Computed values

MgHgO2 in R-3m; HSE06; computed smallest valence-to-conduction band separation at the same k-point 3.68 eV; computed band gap including spin-orbit coupling 3.10 eV
V2MoO8 in Cmm2; DD-r2SCANH with spin-orbit coupling; minimum direct energy gap less the fundamental gap with the dielectric-dependent hybrid DD-r²SCANH 0.49 eV
Zr2CoCuSn2 in P-4m2, No. 115; r2SCAN; V/N 19.4 Å³/atom
LaAg2Si2 in I4/mmm; r2SCAN; ΔE_f -0.49 eV per atom
Hf2Fe3Cu in P63/mmc, No. 194; r2SCAN; K_0 149 GPa
Cu4TiS4 (001) surface in I-42m, No. 121; r2SCAN; IP 5.80 eV
GaAlBi2 in I-42d; r2SCAN+rVV10; D_calc 6.73 g/cc; decomposition energy ΔE_d (compound minus competing phases) 19 meV/atom; cohesive energy E_c 2.95 eV per atom; total DOS at the Fermi energy 0.00 per eV per atom
Sc3AgN in Pm-3m, No. 221; r2SCAN; E_form of the lowest-energy stoichiometric antisite pair 3.55 eV
HfNi4Au (111) surface in F-43m, No. 216, NM calculation; r2SCAN; surface energy per unit area 2.26 J/m^2
TaS5 (001) surface in P21/m, No. 11; r2SCAN+D4; work function φ 4.92 eV
Ag2TeBr6 in R-3, No. 148; r2SCAN+D4; ΔE_f -0.42 eV per atom
Na3InCl6 in P-31c; r2SCAN+rVV10; V/N 24.9 Å³/atom